Q: What does HSE06 give for Ga2Se2Te in C2/m?
A: The calculated E_g is 0.00 eV.

Task: estimate the DD-r²SCANH result for Be6S5O in P31m ((0001) plane strained biaxially by -0.8%).
Answer: calculated E_g 5.09 eV

Q: What does rVV10 give for MnGe2SeTe2 in P3m1 (remark: not the ground state)?
A: The calculated E_g is 0.18 eV.

Q: What does HSE03 give for Mg6GaSn in P4/mmm?
A: The calculated E_g is 0.00 eV.